Computed values

- orthorhombic PtAl₃ (Pnma): DFT-HSE06 computed band gap 0.00 eV
- ScCuOS (R-3m), (11-20) surface, 9.0 Å film: DFT-HSE06 computed Eg (direct) 2.222 eV